Calculated properties

* bare Ru(0001), O atom (in CO; bonded to C; one of 2 alike) of the adsorbed product of the step W(CO)5* → W(CO)4* + CO* (earlier: W(CO)6 dissociates at its bond to CO), coverage 0.99 per nm²: r2SCAN ΔSCF on r2SCAN+rVV10 geometries (remark: its lab check passed, but had no case like this; the product may have lower forms) O 1s core-level binding energy (CLBE, Fermi-level reference, aligned to one measured peak) 531.69 eV
* hydroxylated wurtzite ZnO(0001) (5.6 bridging OH/nm²), O atom (bonded to Mo, and to Zn of the surface) of intact adsorbed MoO2Cl2, adsorption density 0.92 nm⁻²: HSE06 ΔSCF on r2SCAN+rVV10 geometries (remark: its lab check passed, but had no case like this; the slab has an unscreened polarization field; partly dissociated, with a bond stretched by over 18%; the slab's own field lowers the top's lines by roughly 0.2 eV against the substrate's; a bond of the surface opens) O 1s binding energy (referenced to the vacuum level of the adsorbate-free surface, calibrated to one measured line) 533.88 eV, O 1s relative binding energy (substrate line set to zero) 0.77 eV
* β-Si3N4(0001) surface with 6.0 NH2 and 6.0 NH groups per nm², O atom (in CH3O3S, which has no bond to the surface; bonded to S; accepting an H bond from N; one of 3 alike) of reacted MeSO3H (split into CH3O3S (with no bond to the surface) and H (on N)), adsorption density 0.67 nm⁻²: HSE06 ΔSCF on r2SCAN+rVV10 geometries (remark: its lab check passed, but had no case like this; other products may be lower) O 1s binding energy (referenced to the vacuum level of the adsorbate-free surface, calibrated to one measured line) 535.27 eV
* amorphous InGaZnO4 with 6.9 OH groups/nm², surface O atom (bonded to H, Ga and In; 0.3 Å below the surface's top heavy atom; one of 2 alike): HSE06 ΔSCF on r2SCAN+rVV10 geometries (remark: its lab check passed, but had no case like this; one small patch, and a learned potential made the glass; the surface is metastable, as it has a lower form) O 1s core ionization energy (vacuum-level reference, calibrated using one measured peak) 537.22 eV, O 1s relative binding energy (substrate line set to zero) 2.68 eV
* bare Si(100) in the p(2×2) buckled-dimer reconstruction, O atom (bonded to C, and to Si of the surface) of intact adsorbed EtCOOH, adsorption density 0.85 nm⁻²: HSE06 ΔSCF on r2SCAN+rVV10 geometries O 1s binding energy (referenced to the vacuum level of the adsorbate-free surface, calibrated to one measured line) 536.04 eV
* amorphous Al2O3 with 7.2 OH groups/nm², surface O atom (bonded to H and 2 Al; donating an H bond to O; 2.5 Å below the adsorbate-free surface's top heavy atom) beside intact adsorbed SiHCl3, adsorption density 0.90 nm⁻²: r2SCAN ΔSCF on r2SCAN+rVV10 geometries (remark: its lab check passed, but had no case like this; one small patch, and a learned potential made the glass; the surface is metastable, as it has a lower form; at best metastable, as a reacted form is lower; a bond of the surface opens) O 1s binding energy (referenced to the vacuum level of the adsorbate-free surface, calibrated to one measured line) 537.93 eV, O 1s relative binding energy (substrate line set to zero) 1.90 eV, initial-state part of BE(O 1s) − BE(substrate O 1s) 1.39 eV, final-state contribution to the O 1s core-level shift relative to the substrate peak 0.51 eV
* bare bixbyite In2O3(111), surface O atom (bonded to In, and to Mo of the adsorbate; 1.1 Å above the adsorbate-free surface's top heavy atom) beside the adsorbed product of the step MoO2Cl2 → MoO2Cl* + Cl*, coverage 0.56 per nm²: HSE06 ΔSCF on r2SCAN+rVV10 geometries (remark: its lab check passed, but had no case like this; the product may have lower forms) O 1s binding energy (referenced to the vacuum level of the adsorbate-free surface, calibrated to one measured line) 536.53 eV, O 1s relative binding energy (substrate line set to zero) 1.63 eV
* α-cristobalite SiO2(101) surface with 4.9 single silanol groups per nm², O atom (in C4H12NO3Si; bonded to H and O; accepting 2 H bonds from O, donating an H bond to O) of the adsorbed product of the step O-SiMe2(NMe2)* + O3 → O-SiMe2(NMeCH2-OOOH)* (earlier: SiMe2(NMe2)2 binds at O-H and loses NMe2 as HNMe2), adsorption density 0.61 nm⁻²: HSE06 ΔSCF on r2SCAN+rVV10 geometries (remark: its lab check passed, but had no case like this; the product may have lower forms; less sure, as electrons probably drifted into a level that the hole pulls down) O 1s binding energy (referenced to the vacuum level of the adsorbate-free surface, calibrated to one measured line) 539.75 eV, O 1s relative binding energy (substrate line set to zero) 1.80 eV
* OH/H-terminated AlN(10-10) (one OH on each top-layer Al, one H on each top-layer N), surface O atom (bonded to Al, and to Si of the adsorbate; level with the adsorbate-free surface's top heavy atom) beside reacted SiCl4 (split into Cl3Si (on O) and Cl (with no bond to the surface)), adsorption density 1.08 nm⁻²: PBEsol ΔSCF on r2SCAN+rVV10 geometries (remark: its lab check passed, but had no case like this; the surface is metastable, as it has a lower form; other products may be lower) O 1s binding energy (referenced to the vacuum level of the adsorbate-free surface, calibrated to one measured line) 536.08 eV
* Si0.5Ge0.5(100), with OH on each dimer's Si and H on its Ge, on alternate sides of the row, surface O atom (bonded to Si, and to Si of the adsorbate; 0.1 Å above the adsorbate-free surface's top heavy atom) beside the adsorbed product of the step O-H* + SiMe3(NMe2) → O-SiMe3* + HNMe2, coverage 0.82 per nm²: r2SCAN ΔSCF on r2SCAN+rVV10 geometries (remark: its lab check passed, but had no case like this; one random arrangement of the alloy; the product may have lower forms) O 1s binding energy (referenced to the vacuum level of the adsorbate-free surface, calibrated to one measured line) 535.80 eV
* HfO2(-111) (monoclinic, hydroxylated, 2.3 terminal OH nm⁻² + 2.3 bridging OH nm⁻²), surface O atom (bonded to H and 2 Hf, and to Hf of the adsorbate; donating an H bond to O; 0.5 Å below the adsorbate-free surface's top heavy atom) beside intact adsorbed Hf(MeCp)2Me(OMe), adsorption density 0.76 nm⁻²: HSE06 ΔSCF on r2SCAN+rVV10 geometries (remark: its lab check passed, but had no case like this) O 1s binding energy (referenced to the vacuum level of the adsorbate-free surface, calibrated to one measured line) 536.11 eV, O 1s relative binding energy (substrate line set to zero) 0.91 eV
* TiN(001)/monoclinic HfO2(010)/TiN(001) capacitor with excess oxygen (7.5 atoms/nm²), O atom (bonded to 2 Ti at 1.93 to 2.14 Å and 2 Hf at 2.13 to 2.46 Å; 4.6 Å from the defect's centre; 1.9 Å into the monoclinic HfO2(010) from the electrode's outer plane) at an O vacancy (2.1 Å into the monoclinic HfO2(010) from the electrode's outer plane) in a stack: PBEsol ΔSCF on r2SCAN geometries (remark: atoms' shifts narrowly missed their lab check; one small model of the interface; includes a wider rearrangement of the stack; the oxide's binding energies are probably too high) O 1s core-electron binding energy (CEBE) from the Fermi level, with one-line calibration to experiment 530.43 eV
* bare MgO(100), surface O atom (bonded to 4 Mg, and to Si of the adsorbate; 0.3 Å above the adsorbate-free surface's top heavy atom) beside reacted trisilylamine (rearranged), coverage 0.71 per nm²: PBEsol ΔSCF on r2SCAN+rVV10 geometries (remark: its lab check passed, but had no case like this; other products may be lower) O 1s binding energy (referenced to the vacuum level of the adsorbate-free surface, calibrated to one measured line) 535.81 eV, O 1s relative binding energy (substrate line set to zero) 1.77 eV
* hydroxylated (-111) surface of monoclinic ZrO2 with 4.5 bridging OH groups per nm², O atom (in C5H7O2; bonded to C, and to Zr of the surface) of reacted acetylacetone (enol) (split into C5H7O2 (on Zr) and H (on O)), adsorption density 0.75 nm⁻²: PBEsol ΔSCF on r2SCAN+rVV10 geometries (remark: its lab check passed, but had no case like this; other products may be lower) O 1s binding energy (referenced to the vacuum level of the adsorbate-free surface, calibrated to one measured line) 536.30 eV, O 1s relative binding energy (substrate line set to zero) 1.47 eV
* orthorhombic Hf0.5Zr0.5O2 between W(001) electrodes with 6.0 more O per nm², O atom (bonded to 2 Zr at 2.02 to 2.04 Å and 1 W at 2.17 Å; 2.7 Å from the defect's centre; 2.1 Å into the orthorhombic Hf0.5Zr0.5O2 from the electrode's outer plane that the polarization points towards) at Cl on O's site (1.5 Å into the orthorhombic Hf0.5Zr0.5O2 from the electrode's outer plane that the polarization points towards) in a stack: LAK ΔSCF on r2SCAN geometries (remark: atoms' shifts narrowly missed their lab check; one small model of the interface; the stack has a lower, rebuilt form; includes a wider rearrangement of the stack; the oxide's binding energies are probably too high) O 1s core-electron binding energy (CEBE) from the Fermi level, with one-line calibration to experiment 530.32 eV
* gaseous trimethoxyphosphine (P(OMe)3), O atom (bonded to C and P; one of 3 alike), isolated molecule: HSE06 ΔSCF on r2SCAN+rVV10 geometries O 1s core ionization energy (vacuum-level reference, calibrated using one measured peak) 538.19 eV, O 1s XPS peak shift in binding energy, referenced to O with 2 bonded H neighbours in H2O vapour -1.71 eV
* structurally distorted (100)-oriented cubic TaN with a bare surface, O atom (bonded to C; one of 2 alike) of intact adsorbed Mo(CO)6, adsorption density 0.65 nm⁻²: RPBE ΔSCF on r2SCAN+rVV10 geometries (remark: its lab check passed, but had no case like this; the thin slab distorts; the surface is metastable, as it has a lower form; the slab is probably too thin, so it may be 0.4 eV off; a charge-transfer final state, so the main line may lie higher) O 1s core-level binding energy (CLBE, Fermi-level reference, aligned to one measured peak) 532.83 eV
* HfO2 on Si(001), mean line of the regular O atoms inside the amorphous HfO2 in a stack: HSE06 ΔSCF (remark: one small model of the interface) O 1s BE (vs. Si VBM, calibrated to one measured peak) 529.99 eV
* bare (010) surface of NiSi (space group Pnma, b < a and b < c), O atom (bonded to H and C, and to Ni of the surface) of intact adsorbed CF3COOH, adsorption density 0.89 nm⁻²: RPBE ΔSCF on r2SCAN+rVV10 geometries (remark: its lab check passed, but had no case like this; the thin slab distorts; the surface is metastable, as it has a lower form; at best metastable, as a reacted form is lower) O 1s core-level binding energy (CLBE, Fermi-level reference, aligned to one measured peak) 533.13 eV
* Ir(111) surface with a 1/4 ML (2×2) oxygen overlayer in fcc hollow sites, surface O atom (bonded to H, and to Si of the adsorbate; 1.8 Å above the adsorbate-free surface's top heavy atom) beside reacted SiH3Cl (split into ClSi (on Ir and O), 2 × H (on Ir) and OH (with O from the slab, with no bond to the surface)), adsorption density 0.98 nm⁻²: r2SCAN ΔSCF on r2SCAN+rVV10 geometries (remark: its lab check passed, but had no case like this; other products may be lower) O 1s core-level binding energy (CLBE, Fermi-level reference, aligned to one measured peak) 531.33 eV
* 4H-SiC(0001) with a full monolayer of hydrogen atop the surface silicon atoms, O atom (in OH; bonded to H, and to Si of the surface; accepting an H bond from O) of reacted O2 (split into 2 × OH (with H from the slab, on Si)), adsorption density 1.02 nm⁻²: r2SCAN ΔSCF on r2SCAN+rVV10 geometries (remark: other products may be lower) O 1s binding energy (referenced to the vacuum level of the adsorbate-free surface, calibrated to one measured line) 537.65 eV
* bare TiN(100), O atom (bonded to C, and to Ti of the surface; O-C 1.18 Å, O-surface Ti 2.25 Å; one of 2 alike) of intact adsorbed tricarbonyl(1,3-cyclohexadiene)ruthenium, coverage 0.86 per nm²: r2SCAN ΔSCF on r2SCAN+rVV10 geometries (remark: its lab check passed, but had no case like this) O 1s core-level binding energy (CLBE, Fermi-level reference, aligned to one measured peak) 533.37 eV
* clean C54 TiSi2(001) surface, O atom (bonded to 2 Si and Ti of the surface) of reacted O2 (split into 2 × O (on Si and Ti)), adsorption density 0.64 nm⁻²: RPBE ΔSCF on r2SCAN+rVV10 geometries (remark: its lab check passed, but had no case like this; the thin slab distorts; the surface is metastable, as it has a lower form; other products may be lower) O 1s core-level binding energy (CLBE, Fermi-level reference, aligned to one measured peak) 531.34 eV
* bare (110) face of RuAl, O atom (in C2H5O; bonded to C, and to Al and Ru of the surface) of reacted Si(OEt)4 (split into C6H15O3Si (on Al and Ru) and C2H5O (on Al and Ru)), adsorption density 1.00 nm⁻²: r2SCAN ΔSCF on r2SCAN+rVV10 geometries (remark: its lab check passed, but had no case like this; other products may be lower) O 1s core-level binding energy (CLBE, Fermi-level reference, aligned to one measured peak) 531.16 eV